* an O vacancy with added 2 H near the interface of amorphous HfO2 on amorphous InGa3Zn2O8, 2.0 Å into the amorphous HfO2 from interface 1: HISS (remark: one site in one model; not checked against measurements) energy required to remove 2 H as free atoms, with the charge staying at 0 5.93 eV
* an O vacancy with added 2 H near the interface of amorphous HfO2 on amorphous InGaZn4O7, 5.4 Å into the amorphous HfO2 from interface 1: HISS (remark: one site in one model; the defect moves or rebonds away from this site; a lower structure may be missing; the passivant doesn't stay bonded at the defect; not checked against measurements) total binding energy with respect to 2 isolated H atoms (positive = stable), Fermi level at the a-InGaZn4O7 valence band edge 11.47 eV, total detachment energy of 2 H to free atoms, Fermi level at midgap of amorphous InGaZn4O7 8.08 eV, binding energy of 2 H relative to free atoms (positive = bound), with the Fermi level at the conduction band minimum of amorphous InGaZn4O7 4.68 eV
* O vacancy with 2 added H atoms near the amorphous SiO2/amorphous InGaZnO4 interface, 1.3 Å deep in a-InGaZnO4, measured from interface 1: HISS (remark: one site in one model; a lower structure may be missing; not checked against measurements) energy required to remove 2 H as free atoms, with the charge staying at +2 5.64 eV
* O vacancy with 2 added H atoms near the amorphous Al2O3/amorphous SiO2 interface, 1.2 Å deep in a-Al2O3, measured from interface 1: HSE06 (remark: one site in one model; a nearby site is lower; a lower state of another sort isn't counted; includes a wider rearrangement of the stack; a lower structure may be missing; not checked against measurements) energy required to remove 2 H as free atoms, with the charge staying at +2 4.88 eV, total detachment energy of 2 H to free atoms, Fermi level at midgap of amorphous Al2O3 4.88 eV